Calculated properties

* Al6GaN3As4 in R3m, No. 160: SevenNet-l3i5 (machine-learned potential) formation energy -0.44 eV/atom
* Ba2IrNiO6 in Fm-3m, No. 225: r2SCAN meta-GGA formation energy -1.92 eV/atom